Calculated properties

## ZrSSe (P3m1), 2D slab, 1L
LDA results
remark: doubtful
electron affinity (EA): 5.5 eV

## molybdenum(IV) sulfide, 2D slab
GGA-PBEsol results
electron affinity (EA): 4.1 eV

## 4H-stannic sulfide, 2D slab, N = 5 layers
HSE06@PBE results
remark: doubtful
electron affinity (EA): 5.1 eV
lab value: SnS2 (P-3m1): electron affinity 4.24 eV

## Sb2SeTe2, 2D slab, +0.75% in-plane biaxial strain
GGA-PBE results
remark: doubtful
electron affinity (EA): 4.7 eV

## zinc blende aluminium nitride(110) surface, 9.3 Å slab
GGA-PBEsol results
electron affinity (EA): 3.1 eV
lab value: AlN (P63mc): electron affinity 1.9 eV

## BiSbTe3 (R3m), 2D slab, N = 3 layers
revPBE+D3(BJ) results
remark: doubtful
electron affinity (EA): 4.2 eV

## Ga3As2Sb(100) surface (I-4m2), 10.3 Å slab
PBE+D3(BJ) results
electron affinity (EA): 4.1 eV

## GeTiO3 (R-3), 2D slab, 1L
r2SCAN+rVV10 results
electron affinity (EA): 4.1 eV

## cotunnite-type thorium disulphide(001) surface, 8.6 Å slab
HSE03 results
electron affinity (EA): 3.5 eV

## Ga4PAs3 (R3m), (11-20) surface, 10.1 Å film
HSE03 results
electron affinity (EA): 4.0 eV

## indium monophosphide, (110)-cut slab, around 13 angstroms thick, outermost phosphorus swapped out for antimony
GGA-PBEsol results
electron affinity (EA): 4.0 eV

## Mg4ZnO5 (C2/m), (100) surface, 8.6 Å film
GGA-PBEsol results
electron affinity (EA): 4.2 eV

## BiSbSeTe2, sheet
r²SCAN results
electron affinity (EA): 4.5 eV

## Hf2ZrTiS8 (P2/m), sheet, 3 layers
LDA results
electron affinity (EA): 5.9 eV

## Ge2SeTe (P21/m), 2D slab, N = 2 layers
r2SCAN+rVV10 results
electron affinity (EA): 3.5 eV

## Na4ZrCO6(100) surface (C2), 9.3 Å slab
LDA results
electron affinity (EA): 1.8 eV

## MgZnF4(100) surface (Cmmm), 9.7 Å slab
optB88-vdW results
electron affinity (EA): 4.8 eV

## YScInN3, (010)-cut slab, ~7 Å thick, indexed on the ordered crystal's axes, outermost Y replaced by La
GGA-PBE results
electron affinity (EA): 2.1 eV

## zinc(II) iodide, bromine substitutional on iodine (BrI) in a sheet, 1-in-24 replacement
GGA-PBEsol results
electron affinity (EA): 3.2 eV

## cesium titanium(IV) chloride(111) surface (Fm-3m), 17.6 Å slab
GGA-PBEsol results
electron affinity (EA): 4.3 eV

## Sr2MgB2O6(100) surface (C2/m), 3.9 Å slab
GGA-PBEsol results
electron affinity (EA): 1.4 eV

## β-mercury(II) sulfide(110) surface, 16.7 Å slab
vdW-DF-cx results
electron affinity (EA): 5.3 eV

## ZnSnAsP(010) surface (Cc), 12.2 Å slab
GGA-PBEsol results
electron affinity (EA): 4.5 eV

## wurtzite indium mononitride(11-20) surface, 9.0 Å slab
r²SCAN results
electron affinity (EA): 4.9 eV
lab value: InN (P63mc): electron affinity 5.8 eV (approximate value)

## barium monotelluride, (110)-cut slab, around 10 angstroms thick, outermost barium swapped out for lead
HSE06@PBE results
electron affinity (EA): 4.4 eV

## GaAl2P3(11-20) surface (P3m1), 3.9 Å slab
MS2 results
electron affinity (EA): 3.7 eV

## orthorhombic lanthanum scandium oxide(100) surface (Pnma), 11.5 Å slab
GGA-PBEsol results
electron affinity (EA): 2.0 eV

## anatase hafnium dioxide(110) surface, 7.1 Å slab
LDA results
electron affinity (EA): 3.0 eV
lab value: HfO2 (phase not stated): electron affinity 2.5 eV

## Pb2SSe (Pmn21), (100) surface, 4.3 Å film
HSEsol results
electron affinity (EA): 3.1 eV

## hafnium zirconate(010) surface (Pc), 15.9 Å slab
GGA-PBE results
electron affinity (EA): 3.4 eV

## CdHg4Se5(100) surface (I-4m2), 6.6 Å slab
r2SCAN+D3(BJ) results
electron affinity (EA): 4.6 eV

## NaGaTe2(101) surface (I4/mcm), 15.5 Å slab
r²SCAN results
electron affinity (EA): 4.2 eV